crystal	symmetry	system	theory	remark	result
NaCl-type lanthanum monoselenide	-	P replacing Se, 1/16 substitution	PET-OMat-S (machine-learned potential)	-	energy of substitution 0.4 eV
SnSe2O6	Pa-3	vanadium replacing Sn, 1/4 substitution	PBE	doubtful	energy of substitution -1.9 eV
α-quartz GeO2	P3121	(0001) surface, 13.3 Å film	PBEsol+SOC	-	ionization potential (IP) 8.4 eV
Mo4SSe7	P3m1	neutral H interstitial, 36-atom cell	PBE+D3(BJ)	-	computed HOMO-LUMO energy gap ΔEHL 0.000 eV
C11b NbSi2	I4/mmm	(001) surface, 16.3 Å film	r2SCAN	-	density of states within about 0.2 eV of the Fermi energy 0.301 states/eV per atom
ilmenite-type LiNbO3	R-3	F substituting for O, 1 in 24	PBE	doubtful: it includes the strain energy of another functional's geometry	energy of substitution 0.3 eV
(001) AuCuSn2 surface	Pnnm	4.4-Å-thick slab	optB88-vdW	doubtful: it includes the strain energy of another functional's geometry	surface formation energy 0.8 J/m^2
PtNiSi	P3m1	-	RPBE	-	density of states within about 0.2 eV of the Fermi energy 0.399 states/eV per atom
(100) PtPdSi surface	I-4m2	8.1-Å-thick slab	vdW-DF-cx	-	computed band-gap energy 0.0 eV
(100) BaMnGe surface	P4/nmm	5.9-Å-thick slab	SevenNet-l3i5 (machine-learned potential)	-	surface formation energy 0.4 J/m^2
stannous fluoride	P41212	Ge replacing Sn, 1/8 substitution	PBE	-	energy of substitution 0.5 eV
(0001) Pt2Si3 surface	P63/mmc	18.2-Å-thick slab	PBE	-	average nearest-neighbour interatomic distance 2.460 angstrom; slab thickness between the outermost nuclei 16.16 angstrom; minimum nearest-neighbour distance 2.367 angstrom